Computed values

GGA-PBEsol predicts that the (104) surface of ThCr2Ge2 (I4/mmm) has an E_surf of 1.59 J m⁻².